crystal; symmetry; case; functional; remark; result
polar orthorhombic HfO2 with Ti substituting for 12.5% of the cations; -; zero stress, single Hf28Ti4O64 SQS cell, homogeneous polarization switching with polar and spacer layers interchanged; DFT-PBEsol; not checked against measurements; "ferroelectric switching energy barrier 52.8 meV per formula unit; ΔE between final and initial polarization states, E_final − E_initial, with dopants kept on their original sites -0.3 meV per formula unit; half of the polarisation reversal 2P_s along the c-axis 54.7 μC/cm2"
MoOI3_ads → MoOI2_ads + I_ads on silicon-terminated Mo3Si(110); -; -; harmonic transition-state theory on optB88-vdW//rev-vdW-DF2; the same calculation in rev-vdW-DF2 missed its lab check on barriers; "log10 k_fwd (s⁻¹) at 200 °C 10.6; log10 k_fwd (s⁻¹) at 300 °C 10.9; log10 k_fwd (s⁻¹) at 400 °C 11.2; log10 of the backward rate constant in site⁻¹ s⁻¹ at 300 °C and unit coverages 8.5"
amorphous In-Zn oxide (In:Zn = 2:1); -; In atom (bonded to 5 O at 2.06 to 2.28 Å), defect-free, quenched sample 1; r2SCAN with semicore states; "such values missed their lab check, which had only other elements; a learned potential made the glass"; C_Q (e²qQ/h) of ¹¹⁵In -268 MHz
4H-SiC; P63mc; interstitial C next to interstitial C, 4H polytype, charge +1, spin 1/2, about Cs symmetry, nucleus: C with 2 C at 1.32 to 1.43 Å and 2 Si at 1.81 to 2.06 Å, part of the defect, 1.32 Å from the atom with the most spin; hybrid DFT (HSE06); -; "¹³C hyperfine A-tensor eigenvalue closest to zero 15.3 MHz; principal ¹³C hyperfine coupling constant of intermediate magnitude -36.3 MHz; A(¹³C) principal value (largest in magnitude) -42.3 MHz; core-polarization correction to the ¹³C Fermi-contact hyperfine coupling -18.2 MHz"